Simulation summary

| Formula | Symmetry | Case | Functional | Remark | Result |
|---|---|---|---|---|---|
| Ti3Cr3CN5 | P3m1 | B_N defect (site 1 of 5), substitution level 1/20 | GGA-PBEsol | not the ground state; doubtful: the cell isn't fully relaxed | density of states within about 0.4 eV of the Fermi level 0.575 states/eV per atom; spin polarisation near the Fermi level 19.14 %; net spin moment of the cell 15.61 μB; largest spin moment on one atom 2.097 μB |
| Rh-Pt compound Rh3Pt13 | Amm2 | V_Rh[0] defect (next to 11 Pt and 1 Rh), cell size N_atoms = 32 | DFT-LDA | - | density of states within about 0.4 eV of the Fermi level 1.558 states/eV per atom |